Calculations on oxygen diffusing through bulk tungsten with r2SCAN meta-GGA (remark: this method missed its lab check) yield a relative energy of substitutional O, referenced to the most stable O state there of 0.28 eV and an energy difference between interstitial O and the most stable state of O there of 0.00 eV.
Calculations on O diffusion along the Σ17 (530)[001] symmetric tilt grain boundary in bcc Mo with r2SCAN meta-GGA (remark: this method missed its lab check) yield a relative energy of substitutional O, referenced to the most stable O state there of 0.97 eV and an energy difference between interstitial O and the most stable state of O there of 0.00 eV.